Calculations on B11 TiAu (+2% biaxial strain in the (001) plane, other dimensions held) with BEEF-vdW yield a density of states within about 0.2 eV of the Fermi level of 0.576 states/eV per atom, a mean Fermi velocity of 3.696 10⁵ m/s, an energy relative to the unstrained cell of 10.89 meV/atom and a mean in-plane stress, positive in tension of 5.098 GPa.